The (100) surface of BaMgAg2In (space group I-4m2) (6.8 Å film) was studied in HISS (remark: doubtful), where its density of states N(E) averaged over approximately E_F ± 0.2 eV equals 0.356 states/eV per atom.

rhombohedral Al₄Rh₃ (space group R-3m) was studied in LDA, where its density of states N(E) averaged over approximately E_F ± 0.2 eV equals 0.476 states/eV per atom.

Within HSE06, a sheet of CoSeS (space group P3m1) (1 layer) is found to have a density of states N(E) averaged over approximately E_F ± 0.2 eV of 0.324 states/eV per atom.

Within BEEF-vdW, rhombohedral Zn₄Cu₂Mg (0001) (space group R-3m) (film thickness 12.4 Å) is found to have a density of states N(E) averaged over approximately E_F ± 0.2 eV of 0.298 states/eV per atom.

Within SOGGA, hexagonal Pd₂YSi (space group P6₃/mmc) is found to have a density of states N(E) averaged over approximately E_F ± 0.2 eV of 0.462 states/eV per atom.

Within LDA, the (100) surface of Ca2Ni2Ge (space group C2/c) (8.9 Å film) (remark: doubtful) is found to have a density of states N(E) averaged over approximately E_F ± 0.2 eV of 0.624 states/eV per atom.

Within TASK, the (001) surface of BaIr2 (space group P4332) (10.0 Å film) is found to have a density of states N(E) averaged over approximately E_F ± 0.2 eV of 0.549 states/eV per atom.

Within r²SCAN, cubic In₂Mg₆N (111) (space group Fm-3m) (film thickness 15.3 Å) is found to have a density of states N(E) averaged over approximately E_F ± 0.2 eV of 0.415 states/eV per atom.

The (110) surface of Ti2V2Mn (space group I4/mmm) (8.5 Å film) was studied in WC, where its density of states N(E) averaged over approximately E_F ± 0.2 eV equals 1.532 states/eV per atom.

tetragonal Al₂Ag₂Co (100) (space group I4mm) (film thickness 11.8 Å) was studied in vdW-DF2, where its density of states N(E) averaged over approximately E_F ± 0.2 eV equals 0.487 states/eV per atom, its spin polarization P close to the Fermi level equals -5.93 % and its largest atomic spin magnetic moment equals 1.300 μ_B.

Within r2SCAN+rVV10, cubic FeMoTa₂ (space group Fm-3m) is found to have a density of states N(E) averaged over approximately E_F ± 0.2 eV of 0.326 states/eV per atom.

Within HSE06, the (110) surface of MgIrAgIn (space group F-43m) (6.8 Å film) (remark: doubtful) is found to have a density of states N(E) averaged over approximately E_F ± 0.2 eV of 0.394 states/eV per atom.

tetragonal RhMo (110) (space group P4/mmm) (film thickness 9.6 Å) was studied in MS0, where its density of states N(E) averaged over approximately E_F ± 0.2 eV equals 0.888 states/eV per atom.

Within HSE06, cubic PdScMg₂ (space group F-43m) is found to have a density of states N(E) averaged over approximately E_F ± 0.2 eV of 0.608 states/eV per atom and a mean Fermi speed of 4.992 10⁵ m/s.

Within TM, PdGeBi (space group C2/m) is found to have a density of states N(E) averaged over approximately E_F ± 0.2 eV of 0.361 states/eV per atom.

Within N12, a 2D form of rhombohedral titanium diselenide (space group R-3m) (number of layers: 3) is found to have a density of states N(E) averaged over approximately E_F ± 0.2 eV of 0.307 states/eV per atom.